Simulation summary

gaseous Ru(C6H6)2 (name: bis(benzene)ruthenium) was studied in PBE0-D3(BJ)//ωB97X-D3(BJ) (remark: not checked against measurements), where its IE_v equals 6.33 eV and its adiabatic ionization potential equals 5.40 eV.